When Li₂(N₃)Cl (space group P-4m2) is calculated with DFT-PBE, the density ρ is 1.51 g cm⁻³ and the crystal binding energy relative to isolated atoms is 4.10 eV atom⁻¹.
We ran DFT (r2SCAN) on PbPdF4 (space group I4/mcm) and found that its theoretical energy gap is 1.42 eV.
When Be₁₁C₄N₂ (space group Pm) is calculated with r²SCAN+rVV10, the density ρ is 2.44 g cm⁻³ and the crystal binding energy relative to isolated atoms is 5.42 eV atom⁻¹.
We ran r²SCAN+U on BaV2O5F (space group P1) and found that its density ρ is 4.04 g cm⁻³.
When LuFe₂HfO₆ (space group P2₁) is calculated with r²SCAN+U, the ΔHf is -2.83 eV atom⁻¹.
We ran DFT-PBE on KPdF3 (space group Pnma) and found that its net magnetization is 0.00 μB per atom.
We ran DFT (r2SCAN) on NaTaS₃ (space group C2/m) and found that its ΔHf is -1.16 eV atom⁻¹.
We ran DFT (r2SCAN) on otavite (CdCO₃) and found that its r2SCAN high-frequency relative permittivity is 3.11.
When Ni9O10 (space group Pmmm) is calculated with r²SCAN+U, the ΔHf is -1.08 eV atom⁻¹.
We ran hybrid DFT (HSE06) on KVSe₂ (space group R-3m) and found that its theoretical Eg (direct) is 1.74 eV.
We ran hybrid DFT (HSE06) on Sr₃MgPbSn (space group Pmc2₁) and found that its ΔHf is -0.61 eV atom⁻¹.
When NiCoO₂ (space group R-3m) is calculated with r²SCAN+U, the V/N is 9.4 Å3/atom.
When Li₄MoO₅ (space group I4/m) is calculated with DFT (r2SCAN), the K0 is 98 GPa.
We ran hybrid DFT (HSE06) on NaBC2O6 (space group P-4m2) and found that its V/N is 11.3 Å3/atom.
We ran DFT-PBE on Li₂NiF₄ (space group Imma) and found that its V/N is 10.6 Å3/atom.
When Rb2HgNiF6 (space group Fm-3m) is calculated with DFT (r2SCAN), the largest atom-resolved magnetic moment is 1.68 Bohr magnetons, the saturation magnetization is 0.00 T and the energy change from FM to the most stable non-FM ordering is -18 meV per magnetic atom.